Computed values

Q: What does r2SCAN+rVV10 give for the reaction HexSH → SH* + C6H13* (HexSH = hexanethiol) on clean TiN(100) (1.16 nm² cell) (remark: not checked against measurements)?
A: The energy change of reaction from isolated reactants to adsorbed products is -2.04 eV.

Q: What does r2SCAN+rVV10//rev-vdW-DF2 give for CH3C(CH2)N(ads) → CH3CN(ads) + CH2(ads) on Cu(111) (remark: not checked against measurements)?
A: The ΔE_r (each adsorbed species calculated separately) is 1.14 eV.

Task: estimate the r2SCAN+rVV10//rev-vdW-DF2 result for the reaction Mo(N(CH3)2)* → Mo(CH3NCH2)* + H* on Mo(321) (remark: this method puts whole depositions too far uphill).
Answer: ΔE_r (each adsorbed species calculated separately) -0.87 eV

Task: estimate the optB88-vdW//rev-vdW-DF2 result for the splitting of surface-bound SiCl3F into surface-bound SiCl3 and one fluorine adatom on the molybdenum/silicon-terminated (110) face of tetragonal MoSi2 (remark: not checked against measurements).
Answer: ΔE_r (each adsorbed species calculated separately) 0.39 eV